Formula	Symmetry	Functional	Width of hyperbolic range [eV]	Mean interband ε2 from 800 to 2500 nm
monoclinic BaIn2Sn8	C2/m, No. 12	DFT (r2SCAN)	0.00	65